DFT results

Crystal	System	Functional	Result
4H-silicon carbide	Cl$_{C}$-Si$_{C}$ complex, 4H host, C1-symmetric defect of net charge +3	PBEsol at r2SCAN's lattice	mean distance from Si to 4 Si neighbours (for the defect's Si) 2.150 Å
silicon (Si)	Si$_{i}$ defect, defect with full tetrahedral symmetry, q = +2	HSE06 at r2SCAN's lattice	mean distance from Si to 4 Si neighbours (for the defect's Si, 64-site cell, one k-point) 2.464 Å